First-principles data

NaY2AgSe4 (P2/m), -2% uniaxial strain along [010] by r2SCAN0 -> calculated smallest direct gap 3.700 eV, energy relative to the unstrained cell 2.947 meV/atom, uniaxial stress, positive in tension -1.849 GPa
K2Na2GeO4 (C2/m) by PET-OMat-S (machine-learned potential) -> volume 15.3 Å³/atom
ZnHfO3 (R3c) by DD-r2SCANH -> calculated band gap 6.35 eV
In3Al2GaSb6 (P31m), -0.75% biaxial strain in the (0001) plane by HSE06 -> calculated band gap 0.81 eV